Calculated properties

Q: What does DFT (PBEsol) give for Zn3Co3C(211) surface (Fd-3m, cubic) (no spin)?
A: The surface energy is 1.45 J/m².

Task: estimate the DFT (r2SCAN) result for Heusler MnFe2Si(331) surface.
Answer: surface energy 2.50 J/m²

Q: What does r²SCAN+rVV10 give for Cd4Hg3Te6I2(110) surface (Cm, monoclinic) (remark: may be polar)?
A: The surface energy is 0.30 J/m².

Q: What does DFT (r2SCAN) give for AgCs2I(110) surface (Fm-3m, cubic)?
A: The surface energy is 0.14 J/m².

Q: What does DFT (r2SCAN) give for the (102) surface of BaCdSbCl (P4/nmm)?
A: The surface energy is 0.33 J/m².

Q: What does r²SCAN+U+rVV10 give for MnCs2Cl6(211) surface (Fm-3m, cubic) (remark: may be polar)?
A: The surface energy is 0.28 J/m².

Q: What does r²SCAN+rVV10 give for SnHgSr(210) surface (F-43m, cubic)?
A: The surface energy is 0.80 J/m².

Q: What does DFT (PBEsol) give for the (001) surface of Be2Sb2O7 (P-1)?
A: The surface energy is 1.00 J/m².

Task: estimate the DFT (r2SCAN) result for Co2FeMn(210) surface (Fm-3m, cubic).
Answer: surface energy 2.66 J/m²

Task: estimate the DFT (r2SCAN) result for MoAlO4F(10-2) surface (C2/c, monoclinic) (remark: perhaps lowered by a distortion).
Answer: surface energy 0.59 J/m²

Task: estimate the r²SCAN+rVV10 result for Cs8CrO5N9F(100) surface (P1, triclinic) (no spin) (remark: perhaps lowered by a distortion).
Answer: surface energy 0.32 J/m²

Q: What does DFT (r2SCAN) give for a (10-12)-oriented surface of hafnium mononitride (HfN) (P63/mmc, hexagonal)?
A: The surface energy is 2.09 J/m².

Task: estimate the DFT (PBEsol) result for Al4Cr4V3Nb(01-13) surface (P-3m1, trigonal).
Answer: surface energy 2.50 J/m²

Q: What does DFT (r2SCAN) give for CuSrN(112) surface (P42/mmc, tetragonal)?
A: The surface energy is 1.03 J/m².

Q: What does r²SCAN+rVV10 give for Zr5P10O28F14(20-1) surface (C2/m, monoclinic) (remark: perhaps lowered by a distortion)?
A: The surface energy is 0.14 J/m².

Task: estimate the DFT (r2SCAN) result for the (102) surface of BeSiP2 (I-42d).
Answer: surface energy 1.27 J/m²